GaAlNAs (#156) was studied in PBEsol, where its density of states within about 0.2 eV of the Fermi energy equals 0.146 states/eV per atom and its ⟨v<sub>F</sub>⟩ equals 4.144 10⁵ m/s.

SiGe (#156) was studied in revPBE, where its V/N equals 22.4 A^3/atom.

B<sub>2</sub>NAs (#187) was studied in LDA, where its V/N equals 12.8 A^3/atom.

rock-salt SiC (Fm-3m) (+3% biaxial strain in the (001) plane, other dimensions held) was studied in PET-MAD-S 1.6 (machine-learned potential), where its lowest zone-centre optic mode frequency (negative when imaginary) equals 207.5 cm^-1.

Ga<sub>2</sub>SeS (#164) was studied in PBE+D3(BJ), where its lowest zone-centre optic mode frequency (negative when imaginary) equals 20.44 cm^-1.

Na<sub>2</sub>HCl (#166) (+3% equibiaxial strain in (0001), other strain components zero) was studied in revTPSS, where its strain energy per atom equals 4.735 meV atom⁻¹ and its avg. in-plane stress (+ = tension) equals 1.434 GPa.

h-boron nitride (+1.6% strain along [11-20], no Poisson relaxation) was studied in GFN1-xTB (tight binding) (remark: doubtful), where its harmonic average of the effective mass of holes over crystal directions equals 1.271 m_e.

barium nickel fluoride (BaNiF<sub>4</sub>) (#36) was studied in PBEsol, where its maximum first-shell bond length around barium equals 2.772 angstrom.